Simulation summary

Calculations on La3BaO3 in P4/nmm, tetragonal with r2SCAN yield a largest atomic moment of 0.15 μB, a magnetisation of 0.10 T and a size of the spin polarisation at Fermi level of 5 %. Calculations on W3NbO8 in Pmmm, orthorhombic with r2SCAN+U (remark: the magnetic order is undecided) yield a largest atomic moment of 1.25 μB, a magnetisation of 0.58 T, a size of the spin polarisation at Fermi level of 100 % and a lead of parallel spins over the best other order of 4.9 meV per magnetic atom. With r2SCAN+U, we obtain for VCu3O5 in C2/m, monoclinic (remark: the magnetic order is undecided) a largest atomic moment of 0.64 μB, a magnetisation of 0.00 T and a lead of parallel spins over the best other order of -2 meV per magnetic atom. Calculations on Ga3Cu5Cr2 in P4/nmm, tetragonal with r2SCAN yield a largest atomic moment of 3.30 μB and a lead of parallel spins over the best other order of -228 meV per magnetic atom. Calculations on Sc2Si in R-3, rhombohedral with r2SCAN (remark: the magnetic order is undecided) yield a largest atomic moment of 0.33 μB, a magnetisation of 0.05 T, a size of the spin polarisation at Fermi level of 6 % and a lead of parallel spins over the best other order of 0.0 meV per magnetic atom. Calculations on W2Y2O7 in C2/m, monoclinic with r2SCAN+U (remark: the magnetic order is undecided) yield a largest atomic moment of 1.46 μB, a magnetisation of 0.00 T and a lead of parallel spins over the best other order of -7 meV per magnetic atom. With r2SCAN, we obtain for GdZrO4 in P-1 (remark: the magnetic order is undecided) a largest atomic moment of 6.82 μB, a magnetisation of 0.00 T and a lead of parallel spins over the best other order of -2 meV per magnetic atom. With r2SCAN+U, we obtain for HfNi2O5 in Cmcm, orthorhombic a largest atomic moment of 1.20 μB, a magnetisation of 0.25 T, a size of the spin polarisation at Fermi level of 100 % and a lead of parallel spins over the best other order of 21 meV per magnetic atom.